r2SCAN meta-GGA predicts that a Zn atom (bonded to 3 O and 1 H; to 4 O without the defect; 1.86 Å from the defect) at an O vacancy holding one H (charge +1; as H on metal; the missing O was bonded to 1 Ga and 3 Zn; nearest metals Ga at 1.8 Å, Zn at 2.1 Å, Zn at 2.3 Å, Zn at 2.8 Å and Zn at 2.9 Å) in amorphous InGaZnO4 cooled from the melt at 270 K/ps (remark: such values missed their lab check; a learned potential made the glass) has an electric quadrupole interaction constant C_Q(⁶⁷Zn) of 34.8 MHz and an asymmetry parameter η of the electric field gradient tensor of 0.63.